Calculated properties

When AgZn₂WO₆ (C2/m, No. 12) is calculated with r²SCAN, the electric field gradient V_zz at W is -42.5 ×10²¹ V/m² and the tungsten electric field gradient (EFG) asymmetry parameter is 0.12.
When Ba₂GeBi₂ (P2₁/c, No. 14) is calculated with r2SCAN+rVV10, the electric field gradient V_zz at Ge is 7.43 ×10²¹ V/m², the germanium electric field gradient (EFG) asymmetry parameter is 0.85, the magnitude of e²qQ/h at the Ge site is 35.2 MHz and the highest NQR transition frequency for Ge is 5.52 MHz.
When C₁₁H₁₁BrO₂S (Cc, No. 9) is calculated with r2SCAN+rVV10, the electric field gradient V_zz at S is -20.3 ×10²¹ V/m², the sulfur electric field gradient (EFG) asymmetry parameter is 0.21, the magnitude of e²qQ/h at the S site is 34.1 MHz, the highest NQR transition frequency for S is 17.2 MHz, the electric field gradient V_zz at Br is 73.6 ×10²¹ V/m² and the bromine electric field gradient (EFG) asymmetry parameter is 0.05.
When BaAgF₄ (I4/mcm, No. 140) is calculated with r²SCAN, the electric field gradient V_zz at F is 10.2 ×10²¹ V/m² and the fluorine electric field gradient (EFG) asymmetry parameter is 0.11.
When BaPbTeO6 (P312) is calculated with r²SCAN, the electric field gradient V_zz at Ba is -8.80 ×10²¹ V/m², the barium electric field gradient (EFG) asymmetry parameter is 0.00, the magnitude of e²qQ/h at the Ba site is 50.2 MHz, the highest NQR transition frequency for Ba is 25.1 MHz, the electric field gradient V_zz at Pb is 15.0 ×10²¹ V/m² and the lead electric field gradient (EFG) asymmetry parameter is 0.00.
We ran r²SCAN on Y₅MgAl₄ (P4/mmm, No. 123) and found that its electric field gradient V_zz at Mg is 0.90 ×10²¹ V/m², its magnesium electric field gradient (EFG) asymmetry parameter is 0.00, its magnitude of e²qQ/h at the Mg site is 4.33 MHz and its highest NQR transition frequency for Mg is 1.30 MHz.
When Bi3Ni18AsS16 (I4/mmm) is calculated with r²SCAN, the electric field gradient V_zz at As is 5.73 ×10²¹ V/m², the arsenic electric field gradient (EFG) asymmetry parameter is 0.00, the magnitude of e²qQ/h at the As site is 43.1 MHz and the highest NQR transition frequency for As is 21.6 MHz.
We ran r2SCAN+rVV10 on SrGdAuSe₃ (Cmcm, No. 63) and found that its electric field gradient V_zz at Sr is -1.98 ×10²¹ V/m², its strontium electric field gradient (EFG) asymmetry parameter is 0.63, its magnitude of e²qQ/h at the Sr site is 14.6 MHz, its highest NQR transition frequency for Sr is 2.36 MHz, its electric field gradient V_zz at Gd is 4.94 ×10²¹ V/m² and its gadolinium electric field gradient (EFG) asymmetry parameter is 0.42.
When Mg₄ZrPd₅ (P4/mmm, No. 123) is calculated with r²SCAN, the electric field gradient V_zz at Zr is -4.04 ×10²¹ V/m², the zirconium electric field gradient (EFG) asymmetry parameter is 0.00, the magnitude of e²qQ/h at the Zr site is 17.2 MHz and the highest NQR transition frequency for Zr is 5.16 MHz.
We ran r²SCAN on MgZnSn₂ (P4/mmm, No. 123) and found that its electric field gradient V_zz at Mg is -0.23 ×10²¹ V/m², its magnesium electric field gradient (EFG) asymmetry parameter is 0.00, its magnitude of e²qQ/h at the Mg site is 1.09 MHz, its highest NQR transition frequency for Mg is 0.327 MHz, its electric field gradient V_zz at Zn is -0.05 ×10²¹ V/m² and its zinc electric field gradient (EFG) asymmetry parameter is 0.00.
When K₂AgTaTe₄ (Fddd, No. 70) is calculated with r2SCAN+rVV10, the electric field gradient V_zz at K is 0.48 ×10²¹ V/m², the potassium electric field gradient (EFG) asymmetry parameter is 0.34, the magnitude of e²qQ/h at the K site is 0.706 MHz, the highest NQR transition frequency for K is 0.360 MHz, the electric field gradient V_zz at Ag is -4.09 ×10²¹ V/m² and the silver electric field gradient (EFG) asymmetry parameter is 0.21.
We ran r²SCAN on MnPd₄PtP (P4/mmm, No. 123) and found that its electric field gradient V_zz at Mn is 0.73 ×10²¹ V/m², its manganese electric field gradient (EFG) asymmetry parameter is 0.00, its magnitude of e²qQ/h at the Mn site is 5.82 MHz, its highest NQR transition frequency for Mn is 1.75 MHz, its electric field gradient V_zz at P is 1.00 ×10²¹ V/m² and its phosphorus electric field gradient (EFG) asymmetry parameter is 0.00.
When ScTi₂SnC (P4/mmm, No. 123) is calculated with r²SCAN, the electric field gradient V_zz at Sc is -8.77 ×10²¹ V/m², the scandium electric field gradient (EFG) asymmetry parameter is 0.00, the magnitude of e²qQ/h at the Sc site is 46.7 MHz, the highest NQR transition frequency for Sc is 10.0 MHz, the electric field gradient V_zz at Ti is -12.7 ×10²¹ V/m² and the titanium electric field gradient (EFG) asymmetry parameter is 0.05.
When Hf3NbZn12 (P4/mmm) is calculated with r²SCAN, the electric field gradient V_zz at Nb is -2.93 ×10²¹ V/m², the niobium electric field gradient (EFG) asymmetry parameter is 0.00, the magnitude of e²qQ/h at the Nb site is 22.7 MHz and the highest NQR transition frequency for Nb is 3.78 MHz.
When Na₂PoCl₆ (Pnnm, No. 58) is calculated with r2SCAN+rVV10, the electric field gradient V_zz at Na is -0.20 ×10²¹ V/m², the sodium electric field gradient (EFG) asymmetry parameter is 0.38, the magnitude of e²qQ/h at the Na site is 0.505 MHz, the highest NQR transition frequency for Na is 0.259 MHz, the electric field gradient V_zz at Po is -5.08 ×10²¹ V/m² and the polonium electric field gradient (EFG) asymmetry parameter is 0.38.
We ran r²SCAN on YAu₂InGa (P4/nmm, No. 129) and found that its electric field gradient V_zz at Ga is -1.29 ×10²¹ V/m², its gallium electric field gradient (EFG) asymmetry parameter is 0.00, its magnitude of e²qQ/h at the Ga site is 5.32 MHz and its highest NQR transition frequency for Ga is 2.66 MHz.
We ran r²SCAN on GdPaO₄ (R3̄m, No. 166) and found that its electric field gradient V_zz at Gd is 0.41 ×10²¹ V/m², its gadolinium electric field gradient (EFG) asymmetry parameter is 0.01, its magnitude of e²qQ/h at the Gd site is 12.6 MHz and its highest NQR transition frequency for Gd is 6.32 MHz.
We ran r2SCAN+rVV10 on C₂H₁₃B₁₁KNO (C2/m, No. 12) and found that its electric field gradient V_zz at K is -2.41 ×10²¹ V/m², its potassium electric field gradient (EFG) asymmetry parameter is 0.37, its magnitude of e²qQ/h at the K site is 3.52 MHz, its highest NQR transition frequency for K is 1.80 MHz, its electric field gradient V_zz at O is -13.2 ×10²¹ V/m² and its oxygen electric field gradient (EFG) asymmetry parameter is 0.46.
We ran r²SCAN on RbBe2(BO3)F2 (R32) and found that its electric field gradient V_zz at O is 6.01 ×10²¹ V/m², its oxygen electric field gradient (EFG) asymmetry parameter is 0.60, its magnitude of e²qQ/h at the O site is 3.72 MHz, its highest NQR transition frequency for O is 1.05 MHz, its electric field gradient V_zz at F is 5.35 ×10²¹ V/m² and its fluorine electric field gradient (EFG) asymmetry parameter is 0.00.
We ran r²SCAN on ScV₃O₉ (C2/c, No. 15) and found that its electric field gradient V_zz at Sc is -0.90 ×10²¹ V/m², its scandium electric field gradient (EFG) asymmetry parameter is 0.50, its magnitude of e²qQ/h at the Sc site is 4.78 MHz and its highest NQR transition frequency for Sc is 0.998 MHz.
When YbYCl6 (C2) is calculated with r2SCAN+rVV10, the electric field gradient V_zz at Y is 2.31 ×10²¹ V/m² and the yttrium electric field gradient (EFG) asymmetry parameter is 0.22.
We ran r²SCAN on Cs₂B₁₂H₁₂ (Fm3̄, No. 202) and found that its electric field gradient V_zz at Cs is 0.00 ×10²¹ V/m², its electric field gradient V_zz at B is -0.70 ×10²¹ V/m², its boron electric field gradient (EFG) asymmetry parameter is 0.04, its magnitude of e²qQ/h at the B site is 0.686 MHz, its highest NQR transition frequency for B is 0.343 MHz and its electric field gradient V_zz at H is 1.97 ×10²¹ V/m².
When Pd₆AgGa (P4/mmm, No. 123) is calculated with r²SCAN, the electric field gradient V_zz at Ag is 0.81 ×10²¹ V/m², the silver electric field gradient (EFG) asymmetry parameter is 0.00, the electric field gradient V_zz at Ga is -1.36 ×10²¹ V/m², the gallium electric field gradient (EFG) asymmetry parameter is 0.00, the magnitude of e²qQ/h at the Ga site is 5.61 MHz and the highest NQR transition frequency for Ga is 2.80 MHz.
When Cs₅Bi₂At (I4/mcm, No. 140) is calculated with r2SCAN+rVV10, the electric field gradient V_zz at Bi is 103 ×10²¹ V/m², the bismuth electric field gradient (EFG) asymmetry parameter is 0.14, the magnitude of e²qQ/h at the Bi site is 1055 MHz, the highest NQR transition frequency for Bi is 176 MHz, the electric field gradient V_zz at At is -4.73 ×10²¹ V/m² and the astatine electric field gradient (EFG) asymmetry parameter is 0.00.
We ran r²SCAN on Cu3Ag (C2/m) and found that its electric field gradient V_zz at Ag is 1.22 ×10²¹ V/m² and its silver electric field gradient (EFG) asymmetry parameter is 0.60.
When C₂H₂AgClN₂S₂ (P2₁2₁2₁, No. 19) is calculated with r2SCAN+rVV10, the electric field gradient V_zz at Ag is -3.63 ×10²¹ V/m², the silver electric field gradient (EFG) asymmetry parameter is 0.71, the electric field gradient V_zz at Cl is -3.63 ×10²¹ V/m², the chlorine electric field gradient (EFG) asymmetry parameter is 0.43, the magnitude of e²qQ/h at the Cl site is 7.16 MHz and the highest NQR transition frequency for Cl is 3.69 MHz.
We ran r²SCAN on Mg₅Rh₂Ag (Pbam, No. 55) and found that its electric field gradient V_zz at Rh is 1.14 ×10²¹ V/m², its rhodium electric field gradient (EFG) asymmetry parameter is 0.51, its electric field gradient V_zz at Ag is 5.01 ×10²¹ V/m² and its silver electric field gradient (EFG) asymmetry parameter is 0.52.
We ran r2SCAN+U on CoTi₃Sn₂(PO₄)₆ (P1, No. 1) and found that its electric field gradient V_zz at Co is 9.25 ×10²¹ V/m², its cobalt electric field gradient (EFG) asymmetry parameter is 0.18, its magnitude of e²qQ/h at the Co site is 94.0 MHz and its highest NQR transition frequency for Co is 20.1 MHz.
We ran r²SCAN on Ba₃YPd₂O₉ (P3̄m1, No. 164) and found that its electric field gradient V_zz at Y is -0.65 ×10²¹ V/m² and its yttrium electric field gradient (EFG) asymmetry parameter is 0.00.
We ran r²SCAN on LaNiRuB2 (I-4m2) and found that its electric field gradient V_zz at B is 0.88 ×10²¹ V/m², its boron electric field gradient (EFG) asymmetry parameter is 0.88, its magnitude of e²qQ/h at the B site is 0.860 MHz and its highest NQR transition frequency for B is 0.482 MHz.
When Mg₂SnNb₂O₈ (C2/c, No. 15) is calculated with r²SCAN, the electric field gradient V_zz at Mg is 1.38 ×10²¹ V/m², the magnesium electric field gradient (EFG) asymmetry parameter is 0.47, the magnitude of e²qQ/h at the Mg site is 6.66 MHz, the highest NQR transition frequency for Mg is 1.92 MHz, the electric field gradient V_zz at Sn is -3.36 ×10²¹ V/m² and the tin electric field gradient (EFG) asymmetry parameter is 0.50.
When Sc₂Ag₃In₃ (Pmmm, No. 47) is calculated with r²SCAN, the electric field gradient V_zz at Sc is 0.25 ×10²¹ V/m², the scandium electric field gradient (EFG) asymmetry parameter is 0.31, the magnitude of e²qQ/h at the Sc site is 1.33 MHz and the highest NQR transition frequency for Sc is 0.282 MHz.